Computed values

- Ge dangling bond (backed by two Si and one Ge) with added OH near the interface of SiO2 on relaxed Si0.25Ge0.75(001), 1.4 Å deep in Si$_{0.25}$Ge$_{0.75}$, measured from interface 1: HSE06 hybrid DFT (remark: one site in one model; shallow levels aren't counted; a lower structure may be missing; its depth differs with its charge) thermodynamically stable charge state for all Fermi levels in the Si$_{0.25}$Ge$_{0.75}$ gap 0.00 e